Formula; Case; Method; Remark; O 1s XPS binding energy shift (initial-state approximation) referenced to the mean of all O sites in the defect-free film [eV]; Initial-state chemical shift of the O 1s XPS binding energy from the same atom's defect-free value [eV]
am-InGaZnO4; "O atom (bonded to 1 In, 2 Ga and 1 Zn; 2.49 Å from the defect) at an O vacancy holding one H (charge -1; as H on metal; the missing O was bonded to 2 Ga and 1 Zn; nearest metals In at 2.0 Å, In at 2.1 Å, In at 2.4 Å, Ga at 2.8 Å and Ga at 3.5 Å)"; r2SCAN; "not checked against measurements; a learned potential made the glass; it may ionize in a larger cell; metals trap two of the electrons, and in HSE06 such forms are almost never as stable as charge +1; without the cell's charged background, about 0.2 eV higher per unit of positive charge; with the core hole its sign may differ"; -0.25; -0.58
amorphous mixed oxide of indium, gallium and zinc in the atomic proportions 10:1:1; "O atom (bonded to 4 In; 2.47 Å from the defect) at an O vacancy (charge +2; the missing O was bonded to 3 In and 1 Zn; nearest metals In at 2.5 Å, In at 2.5 Å, In at 2.6 Å, Zn at 2.7 Å and In at 3.3 Å)"; r2SCAN; "not checked against measurements; a learned potential made the glass; without the cell's charged background, about 0.2 eV higher per unit of positive charge; with the core hole its sign may differ"; 0.19; 0.37